DFT results

ZrO2 in the antipolar Pbca structure, dual-substituted on the cation sublattice with 9.38% Y and 9.38% V, zero stress, one Zr26Y3V3O64 special quasirandom structure (SQS) / r²SCAN+rVV10 (remark: not checked against measurements) / shortest edge of the pseudocubic cell 5.021 Å / middle edge of the pseudocubic cell 5.083 Å / longest edge of the pseudocubic cell 5.249 Å
non-polar orthorhombic (Pbcn) HfO2 with Al on 6.25% of the cation sites and Ta on 6.25% of the cation sites, clamped to the polar phase's (001) plane at -2% biaxial strain, in its own lowest orientation, one quasi-random Hf28Al2Ta2O64 cell / DFT (LDA) (remark: not checked against measurements) / shortest edge of the pseudocubic cell 4.842 Å / middle edge of the pseudocubic cell 5.075 Å / longest edge of the pseudocubic cell 5.611 Å
monoclinic (P21/c) ZrO2 with Y on 12.5% and Si on 6.25% of cation sites and compensating vacancies on 3.12% of O sites, zero stress, one Zr26Y4Si2O62 special quasirandom structure (SQS) / hybrid DFT (HSE06) (remark: not checked against measurements; the monoclinic phase is strongly distorted) / shortest edge of the pseudocubic cell 5.184 Å / middle edge of the pseudocubic cell 5.207 Å / longest edge of the pseudocubic cell 5.384 Å
ZrO2 in the antipolar Pbca structure, dual-substituted on the cation sublattice with 3.12% Sr and 6.25% Nb, zero stress, one Zr29Nb2SrO64 special quasirandom structure (SQS) / r²SCAN+rVV10 (remark: not checked against measurements) / shortest edge of the pseudocubic cell 5.037 Å / middle edge of the pseudocubic cell 5.092 Å / longest edge of the pseudocubic cell 5.264 Å
tetragonal (P42/nmc) HfO2 with Ca on 3.12% of the cation sites, compensating vacancies on 1.56% of the O sites and uncompensated vacancies on 3.12% of the O sites, stress-free, one quasi-random Hf31CaO61 cell / DFT (LDA) (remark: not checked against measurements; the tetragonal cell is distorted, and is tetragonal only on average) / shortest edge of the pseudocubic cell 5.014 Å / middle edge of the pseudocubic cell 5.022 Å / longest edge of the pseudocubic cell 5.091 Å
Ti:Hf0.25Zr0.75O2 in the non-polar Pbcn phase, 3.12% Ti on cation sites, zero stress, one Zr24Hf7TiO64 special quasirandom structure (SQS) / DFT-PBEsol (remark: not checked against measurements) / shortest edge of the pseudocubic cell 4.957 Å / middle edge of the pseudocubic cell 5.185 Å / longest edge of the pseudocubic cell 5.672 Å
Mg,Mo:HfO2, orthorhombic Pbcn, 3.12% Mg + 3.12% Mo on cation sites, zero stress, one Hf30MgMoO64 special quasirandom structure (SQS) / DFT (r2SCAN) (remark: not checked against measurements) / shortest edge of the pseudocubic cell 4.892 Å / middle edge of the pseudocubic cell 5.213 Å / longest edge of the pseudocubic cell 5.738 Å
Al-doped polar orthorhombic Hf0.5Zr0.5O2 (Pca2₁) with Al on 6.25% of cation sites and charge-compensating vacancies on 1.56% of O sites, Hf15Zr15Al2O63 SQS supercell, one configuration, matched to the polar phase's (001) plane at +1% biaxial strain, own lowest-energy orientation / r²SCAN+rVV10 (remark: not checked against measurements) / shortest edge of the pseudocubic cell 4.997 Å / middle edge of the pseudocubic cell 5.069 Å / longest edge of the pseudocubic cell 5.293 Å
Si-doped antipolar o-Hf0.5Zr0.5O2 (Pbca) with Si on 6.25% of cation sites and 1.56% of O sites vacant without charge compensation, zero stress, one Hf15Zr15Si2O63 special quasirandom structure (SQS) / DFT-PBEsol (remark: not checked against measurements) / shortest edge of the pseudocubic cell 4.991 Å / middle edge of the pseudocubic cell 5.045 Å / longest edge of the pseudocubic cell 5.190 Å
monoclinic (P21/c) Hf0.5Zr0.5O2 with Ca on 3.12% of the cation sites and W on 3.12% of the cation sites, stress-free, one quasi-random Hf15Zr15CaWO64 cell / hybrid DFT (HSE06) (remark: not checked against measurements) / shortest edge of the pseudocubic cell 5.145 Å / middle edge of the pseudocubic cell 5.186 Å / longest edge of the pseudocubic cell 5.317 Å
polar orthorhombic (Pca21) Hf0.5Zr0.5O2 with Sc on 12.5% of the cation sites and compensating vacancies on 3.12% of the O sites, clamped to the polar phase's (111) plane at +2% biaxial strain, in its own lowest orientation, one quasi-random Hf14Zr14Sc4O62 cell / DFT (LDA) (remark: not checked against measurements; the best-oriented polar phase is strongly distorted) / shortest edge of the pseudocubic cell 5.043 Å / middle edge of the pseudocubic cell 5.055 Å / longest edge of the pseudocubic cell 5.170 Å
polar orthorhombic (Pca21) Hf0.5Zr0.5O2 with Zn on 3.12% of the cation sites and compensating vacancies on 1.56% of the O sites, clamped to the polar phase's (001) plane at -2% biaxial strain, in its own lowest orientation, one quasi-random Zr16Hf15ZnO63 cell / DFT (r2SCAN) (remark: not checked against measurements) / shortest edge of the pseudocubic cell 4.948 Å / middle edge of the pseudocubic cell 5.155 Å / longest edge of the pseudocubic cell 5.281 Å
HfO2 in the monoclinic P21/c phase, anion-doped with S on 6.25% of anion sites, Hf32O60S4 supercell, zero stress / r²SCAN+rVV10 (remark: not checked against measurements) / shortest edge of the pseudocubic cell 5.147 Å / middle edge of the pseudocubic cell 5.196 Å / longest edge of the pseudocubic cell 5.274 Å
O-deficient orthorhombic Pca2_1 ZrO2 with uncompensated vacancies on 1.56% of the O sites, epitaxially constrained to the polar phase's +2% biaxially strained (111) plane, in its own most stable orientation, Zr32O63 cell / DFT (r2SCAN) (remark: not checked against measurements) / shortest edge of the pseudocubic cell 5.116 Å / middle edge of the pseudocubic cell 5.122 Å / longest edge of the pseudocubic cell 5.330 Å
HfO2 in the antipolar Pbca structure, dual-substituted on the cation sublattice with 3.12% Ca and 3.12% W, zero stress, one Hf30CaWO64 special quasirandom structure (SQS) / DFT-PBEsol (remark: not checked against measurements) / shortest edge of the pseudocubic cell 4.995 Å / middle edge of the pseudocubic cell 5.052 Å / longest edge of the pseudocubic cell 5.219 Å
Hf0.5Zr0.5O2 in the monoclinic P21/c phase, Y substituting on 3.12% of cation sites and F on 1.56% of anion sites, zero stress, one Zr16Hf15YO63F special quasirandom structure (SQS) / DFT-PBEsol (remark: not checked against measurements) / shortest edge of the pseudocubic cell 5.126 Å / middle edge of the pseudocubic cell 5.199 Å / longest edge of the pseudocubic cell 5.294 Å